DFT results

Q: What does r²SCAN give for a neutral S vacancy (site 1 of 6) in CdZn7S6Se2 [P1] (32-atom cell)?
A: The mean outward shift of the defect site's first shell of neighbours is -0.133 Å and the largest shift of a host atom is 0.966 Å.

Task: estimate the r²SCAN result for a neutral Ni-on-As antisite in Zr2NiAsP [P63/mmc] (30-atom cell).
Answer: mean outward shift of the defect site's first shell of neighbours -0.048 Å and largest shift of a host atom 0.089 Å

Task: estimate the r²SCAN result for neutral scandium on the zirconium site in Sc3Zr3FeBi2 [P-62m, #189] (27-atom cell).
Answer: mean outward shift of the defect site's first shell of neighbours 0.223 Å

Q: What does GGA-PBEsol give for a neutral O vacancy (site 6 of 8) in MgGeNb2O8 [Cm] (36-atom cell)?
A: The mean outward shift of the defect site's first shell of neighbours is -0.010 Å and the largest shift of a host atom is 0.344 Å.

Q: What does r²SCAN give for neutral aluminum on the gallium site in GaAl3N2As2 [Pm, #6] (32-atom cell)?
A: The mean outward shift of the defect site's first shell of neighbours is -0.053 Å and the largest shift of a host atom is 0.054 Å.

Q: What does r²SCAN give for a neutral tantalum vacancy (next to 4 Ru and 4 Ta) in Ta3Ru [Fm-3m, #225] (32-atom cell)?
A: The mean outward shift of the defect site's first shell of neighbours is -0.062 Å and the largest shift of a host atom is 0.187 Å.

Q: What does r²SCAN give for a neutral nickel vacancy in IrCo2Ni [I-4m2, #119] (32-atom cell)?
A: The mean outward shift of the defect site's first shell of neighbours is -0.021 Å and the largest shift of a host atom is 0.024 Å.

Task: estimate the r²SCAN result for a neutral platinum vacancy (site 4 of 4) in Pt8PdAl2 [P-1, #2] (33-atom cell).
Answer: mean outward shift of the defect site's first shell of neighbours -0.045 Å and largest shift of a host atom 0.104 Å

Task: estimate the r²SCAN result for a neutral manganese vacancy in SrMnNiGe2 [I-4m2, #119] (25-atom cell).
Answer: mean outward shift of the defect site's first shell of neighbours -0.345 Å and largest shift of a host atom 0.369 Å

Task: estimate the r²SCAN result for a neutral carbon vacancy in Sc6C2PSe3 [P-1, #2] (36-atom cell).
Answer: mean outward shift of the defect site's first shell of neighbours 0.207 Å and largest shift of a host atom 0.323 Å

Task: estimate the r²SCAN result for neutral zirconium on the tantalum site (site 1 of 3) in ZrTa5Mo6 [C2/m, #12] (24-atom cell).
Answer: mean outward shift of the defect site's first shell of neighbours 0.035 Å and largest shift of a host atom 0.036 Å

Task: estimate the r²SCAN result for a neutral oxygen vacancy in Ba3SnO [Imma, #74] (30-atom cell).
Answer: mean outward shift of the defect site's first shell of neighbours 0.140 Å and largest shift of a host atom 0.166 Å

Task: estimate the GGA-PBEsol result for a neutral Al vacancy (site 5 of 8) in Al8As7Sb [Cm] (32-atom cell).
Answer: mean outward shift of the defect site's first shell of neighbours -0.183 Å and largest shift of a host atom 0.298 Å

Task: estimate the r²SCAN result for neutral yttrium on the aluminum site in YCu3Al2 [P6/mmm, #191] (54-atom cell).
Answer: mean outward shift of the defect site's first shell of neighbours 0.165 Å and largest shift of a host atom 0.166 Å

Q: What does GGA-PBEsol give for a neutral nickel vacancy (site 4 of 4) in Hf2MnNi9 [P4/mmm, #123] (48-atom cell)?
A: The mean outward shift of the defect site's first shell of neighbours is -0.018 Å and the largest shift of a host atom is 0.117 Å.

Q: What does r²SCAN give for a neutral Pt vacancy in Ba2PtPdGa6 [R-3m] (40-atom cell)?
A: The mean outward shift of the defect site's first shell of neighbours is -0.140 Å and the largest shift of a host atom is 0.178 Å.